Calculated properties

- isolated system of one neutral lithium atom and one neutral cadmium atom, lowest state found, referenced to the free atoms: scalar-relativistic PBE0 (remark: not checked against measurements) interaction energy (0.8 Å apart) 76.52 eV, interaction energy (0.9 Å apart) 49.13 eV, interaction energy (1 Å apart) 32.12 eV, interaction energy (1.1 Å apart) 21.57 eV, interaction energy (1.2 Å apart) 14.89 eV, interaction energy (1.3 Å apart) 10.54 eV
- isolated system of one neutral silicon atom and one neutral strontium atom, lowest state found, referenced to the free atoms: scalar-relativistic LDA (remark: not checked against measurements) interaction energy (0.5 Å apart) 1083.2 eV, interaction energy (0.6 Å apart) 608.4 eV, interaction energy (0.7 Å apart) 369.1 eV, interaction energy (0.8 Å apart) 240.7 eV, interaction energy (0.9 Å apart) 163.7 eV, interaction energy (1 Å apart) 112.2 eV
- isolated system of one neutral sodium atom and one neutral bismuth atom, lowest state found, referenced to the free atoms: scalar-relativistic CCSD(T) (remark: not checked against measurements; lacks spin-orbit coupling, which matters here) interaction energy (1.5 Å apart) 16.66 eV, interaction energy (1.6 Å apart) 11.82 eV, interaction energy (1.8 Å apart) 5.996 eV, interaction energy (2 Å apart) 2.855 eV, interaction energy (2.2 Å apart) 0.877 eV, interaction energy (2.4 Å apart) -0.206 eV
- isolated system of one neutral silicon atom and one neutral bromine atom, lowest state found, referenced to the free atoms: scalar-relativistic MP2 (remark: not checked against measurements) interaction energy (0.5 Å apart) 1011.5 eV, interaction energy (0.6 Å apart) 573.1 eV, interaction energy (0.7 Å apart) 335.2 eV, interaction energy (0.8 Å apart) 209.3 eV, interaction energy (0.9 Å apart) 137.7 eV, interaction energy (1 Å apart) 93.09 eV
- isolated system of one neutral antimony atom and one neutral osmium atom, lowest state found, referenced to the free atoms: scalar-relativistic r²SCAN (remark: not checked against measurements) interaction energy (0.9 Å apart) 479.4 eV, interaction energy (1 Å apart) 304.0 eV
- an isolated pair of neutral Al and Ga atoms, lowest electronic state found, relative to the separate atoms: scalar-relativistic PBE0 (remark: not checked against measurements) interaction energy (0.5 Å apart) 794.6 eV, interaction energy (0.6 Å apart) 467.8 eV, interaction energy (0.7 Å apart) 276.1 eV, interaction energy (0.8 Å apart) 162.5 eV, interaction energy (0.9 Å apart) 99.14 eV, interaction energy (1 Å apart) 63.25 eV
- isolated system of one neutral hydrogen atom and one neutral helium atom, lowest state found, referenced to the free atoms: scalar-relativistic ωB97M-V (remark: not checked against measurements) interaction energy (0.07 Å apart) 308.4 eV, interaction energy (0.1 Å apart) 187.8 eV, interaction energy (0.15 Å apart) 100.1 eV, interaction energy (0.2 Å apart) 60.26 eV, interaction energy (0.25 Å apart) 39.04 eV, interaction energy (0.35 Å apart) 19.20 eV
- isolated system of one neutral silicon atom and one neutral cobalt atom, lowest state found, referenced to the free atoms: scalar-relativistic CCSD(T) (remark: not checked against measurements) interaction energy (0.5 Å apart) 752.1 eV, interaction energy (0.6 Å apart) 434.2 eV, interaction energy (0.7 Å apart) 259.8 eV, interaction energy (0.8 Å apart) 151.9 eV, interaction energy (0.9 Å apart) 88.88 eV, interaction energy (1 Å apart) 52.58 eV
- isolated system of one neutral chromium atom and one neutral zinc atom, lowest state found, referenced to the free atoms: scalar-relativistic MP2 (remark: not checked against measurements) interaction energy (1.3 Å apart) 25.54 eV, interaction energy (1.4 Å apart) 17.03 eV, interaction energy (1.5 Å apart) 11.46 eV, interaction energy (1.6 Å apart) 7.709 eV, interaction energy (1.8 Å apart) 3.349 eV, interaction energy (2 Å apart) 1.269 eV
- isolated system of one neutral sulfur atom and one neutral silver atom, lowest state found, referenced to the free atoms: scalar-relativistic LDA (remark: not checked against measurements) interaction energy (0.6 Å apart) 786.8 eV, interaction energy (0.7 Å apart) 477.9 eV, interaction energy (0.8 Å apart) 285.8 eV, interaction energy (0.9 Å apart) 170.4 eV, interaction energy (1 Å apart) 103.5 eV, interaction energy (1.1 Å apart) 63.81 eV
- isolated system of one neutral calcium atom and one neutral manganese atom, lowest state found, referenced to the free atoms: scalar-relativistic MP2 (remark: not checked against measurements; far from CCSD(T), as second order isn't enough) interaction energy (1.2 Å apart) 24.34 eV, interaction energy (1.3 Å apart) 15.03 eV, interaction energy (1.4 Å apart) 9.717 eV, interaction energy (1.5 Å apart) 6.857 eV
- isolated system of one neutral neon atom and one neutral nickel atom, lowest state found, referenced to the free atoms: scalar-relativistic r²SCAN (remark: not checked against measurements) interaction energy (1.6 Å apart) 2.148 eV, interaction energy (1.8 Å apart) 0.842 eV, interaction energy (2 Å apart) 0.363 eV, interaction energy (2.2 Å apart) 0.173 eV, interaction energy (2.4 Å apart) 0.087 eV, interaction energy (2.6 Å apart) 0.043 eV
- isolated system of one neutral xenon atom and one neutral lutetium atom, lowest state found, referenced to the free atoms: scalar-relativistic Hartree-Fock (remark: not checked against measurements) interaction energy (1.5 Å apart) 51.20 eV, interaction energy (1.6 Å apart) 37.21 eV, interaction energy (1.8 Å apart) 19.71 eV, interaction energy (2 Å apart) 10.51 eV, interaction energy (2.2 Å apart) 5.733 eV, interaction energy (2.4 Å apart) 3.253 eV
- isolated system of one neutral titanium atom and one neutral manganese atom, lowest state found, referenced to the free atoms: scalar-relativistic CCSD(T) (remark: not checked against measurements; less sure, as one determinant describes the pair poorly) interaction energy (1.3 Å apart) 7.336 eV, interaction energy (1.4 Å apart) 3.479 eV, interaction energy (1.5 Å apart) 1.840 eV, interaction energy (1.6 Å apart) 0.870 eV, interaction energy (1.8 Å apart) 0.270 eV
- isolated system of one neutral lithium atom and one neutral iridium atom, lowest state found, referenced to the free atoms: scalar-relativistic MP2 (remark: not checked against measurements; lacks spin-orbit coupling, which matters here) interaction energy (0.7 Å apart) 119.2 eV, interaction energy (0.8 Å apart) 70.67 eV, interaction energy (0.9 Å apart) 42.08 eV, interaction energy (1 Å apart) 25.07 eV, interaction energy (1.1 Å apart) 15.02 eV, interaction energy (1.2 Å apart) 9.115 eV
- isolated system of one neutral chlorine atom and one neutral germanium atom, lowest state found, referenced to the free atoms: scalar-relativistic ωB97M-V (remark: not checked against measurements) interaction energy (0.5 Å apart) 1069.9 eV, interaction energy (0.6 Å apart) 583.1 eV, interaction energy (0.7 Å apart) 334.7 eV, interaction energy (0.8 Å apart) 206.0 eV, interaction energy (0.9 Å apart) 133.1 eV, interaction energy (1 Å apart) 87.68 eV
- isolated system of one neutral scandium atom and one neutral chromium atom, lowest state found, referenced to the free atoms: scalar-relativistic ωB97M-V (remark: not checked against measurements) interaction energy (0.5 Å apart) 968.0 eV, interaction energy (0.6 Å apart) 533.1 eV, interaction energy (0.7 Å apart) 287.7 eV, interaction energy (0.8 Å apart) 165.5 eV, interaction energy (0.9 Å apart) 101.1 eV, interaction energy (1 Å apart) 61.53 eV
- isolated system of one neutral beryllium atom and one neutral iodine atom, lowest state found, referenced to the free atoms: scalar-relativistic ωB97M-V (remark: not checked against measurements; the basis may hold a barely bound electron too tightly) interaction energy (0.3 Å apart) 1740.3 eV
- isolated system of one neutral phosphorus atom and one neutral osmium atom, lowest state found, referenced to the free atoms: scalar-relativistic PBE0 (remark: not checked against measurements; lacks spin-orbit coupling, which matters here) interaction energy (1.5 Å apart) 6.833 eV, interaction energy (1.6 Å apart) 1.806 eV, interaction energy (1.8 Å apart) -2.908 eV, interaction energy (2 Å apart) -3.869 eV
- isolated system of one neutral boron atom and one neutral chromium atom, lowest state found, referenced to the free atoms: scalar-relativistic PBE0 (remark: not checked against measurements) interaction energy (1.4 Å apart) 1.430 eV, interaction energy (1.5 Å apart) 0.409 eV, interaction energy (1.6 Å apart) -0.194 eV
- isolated system of one neutral cesium atom and one neutral iridium atom, lowest state found, referenced to the free atoms: scalar-relativistic CCSD(T) (remark: not checked against measurements) interaction energy (0.45 Å apart) 6200.7 eV, interaction energy (0.5 Å apart) 4479.1 eV, interaction energy (0.9 Å apart) 540.1 eV, interaction energy (1 Å apart) 340.8 eV, interaction energy (1.1 Å apart) 215.4 eV
- isolated system of one neutral lithium atom and one neutral osmium atom, lowest state found, referenced to the free atoms: scalar-relativistic PBE0 (remark: not checked against measurements) interaction energy (0.125 Å apart) 9475.0 eV, interaction energy (0.15 Å apart) 6740.5 eV, interaction energy (0.2 Å apart) 3718.8 eV, interaction energy (0.25 Å apart) 2260.8 eV, interaction energy (0.3 Å apart) 1479.1 eV, interaction energy (0.35 Å apart) 1011.8 eV
- isolated system of one neutral manganese atom and one neutral krypton atom, lowest state found, referenced to the free atoms: scalar-relativistic r²SCAN (remark: not checked against measurements) interaction energy (2 Å apart) 2.713 eV, interaction energy (2.2 Å apart) 1.476 eV, interaction energy (2.4 Å apart) 0.871 eV, interaction energy (2.6 Å apart) 0.546 eV, interaction energy (2.8 Å apart) 0.352 eV, interaction energy (3 Å apart) 0.227 eV
- isolated system of one neutral fluorine atom and one neutral barium atom, lowest state found, referenced to the free atoms: scalar-relativistic MP2 (remark: not checked against measurements) interaction energy (0.2 Å apart) 8948.9 eV, interaction energy (0.25 Å apart) 5506.8 eV, interaction energy (0.3 Å apart) 3648.6 eV, interaction energy (0.35 Å apart) 2543.6 eV, interaction energy (0.4 Å apart) 1809.6 eV, interaction energy (0.45 Å apart) 1306.6 eV
- isolated system of one neutral calcium atom and one neutral titanium atom, lowest state found, referenced to the free atoms: scalar-relativistic CCSD(T) (remark: not checked against measurements) interaction energy (0.6 Å apart) 538.1 eV, interaction energy (0.7 Å apart) 320.5 eV, interaction energy (0.8 Å apart) 191.7 eV, interaction energy (0.9 Å apart) 121.7 eV, interaction energy (1 Å apart) 81.81 eV, interaction energy (1.1 Å apart) 54.67 eV
- isolated system of one neutral ruthenium atom and one neutral osmium atom, lowest state found, referenced to the free atoms: scalar-relativistic ωB97M-V (remark: not checked against measurements) interaction energy (0.4 Å apart) 7581.8 eV, interaction energy (0.45 Å apart) 5260.1 eV, interaction energy (0.5 Å apart) 3716.8 eV, interaction energy (0.6 Å apart) 2001.3 eV, interaction energy (0.7 Å apart) 1146.4 eV, interaction energy (0.8 Å apart) 667.4 eV
- isolated system of one neutral silicon atom and one neutral sulfur atom, lowest state found, referenced to the free atoms: scalar-relativistic PBE0 (remark: not checked against measurements) interaction energy (0.9 Å apart) 90.33 eV, interaction energy (1 Å apart) 60.57 eV, interaction energy (1.1 Å apart) 39.01 eV, interaction energy (1.2 Å apart) 23.19 eV, interaction energy (1.3 Å apart) 12.05 eV, interaction energy (1.4 Å apart) 4.546 eV
- an isolated pair of neutral K and Sr atoms, lowest electronic state found, relative to the separate atoms: scalar-relativistic MP2 (remark: not checked against measurements) interaction energy (1.5 Å apart) 27.50 eV, interaction energy (1.6 Å apart) 20.47 eV, interaction energy (1.8 Å apart) 11.80 eV, interaction energy (2 Å apart) 6.822 eV, interaction energy (2.2 Å apart) 4.415 eV, interaction energy (2.4 Å apart) 3.044 eV
- isolated system of one neutral calcium atom and one neutral osmium atom, lowest state found, referenced to the free atoms: scalar-relativistic r²SCAN (remark: not checked against measurements) interaction energy (0.3 Å apart) 8651.4 eV, interaction energy (0.35 Å apart) 5789.5 eV, interaction energy (0.4 Å apart) 3979.7 eV, interaction energy (0.45 Å apart) 2792.6 eV, interaction energy (0.5 Å apart) 2008.6 eV, interaction energy (0.6 Å apart) 1110.0 eV
- an isolated pair of neutral O and Fe atoms, lowest electronic state found, relative to the separate atoms: scalar-relativistic r²SCAN (remark: not checked against measurements) interaction energy (0.4 Å apart) 847.8 eV, interaction energy (0.45 Å apart) 599.1 eV, interaction energy (0.5 Å apart) 419.4 eV, interaction energy (0.6 Å apart) 211.5 eV, interaction energy (0.7 Å apart) 112.1 eV, interaction energy (0.8 Å apart) 62.02 eV
- Al + Al system (two neutral atoms in free space), lowest state found, referenced to the free atoms: scalar-relativistic CCSD(T) (remark: not checked against measurements) interaction energy (0.35 Å apart) 1117.3 eV, interaction energy (0.4 Å apart) 816.5 eV, interaction energy (0.45 Å apart) 624.1 eV, interaction energy (0.5 Å apart) 495.4 eV, interaction energy (0.6 Å apart) 291.5 eV, interaction energy (0.7 Å apart) 171.3 eV
- an isolated pair of neutral K and Ge atoms, lowest electronic state found, relative to the separate atoms: scalar-relativistic ωB97M-V (remark: not checked against measurements) interaction energy (0.5 Å apart) 1157.0 eV, interaction energy (0.6 Å apart) 626.7 eV, interaction energy (0.7 Å apart) 371.1 eV, interaction energy (0.8 Å apart) 236.7 eV, interaction energy (0.9 Å apart) 157.2 eV, interaction energy (1 Å apart) 105.6 eV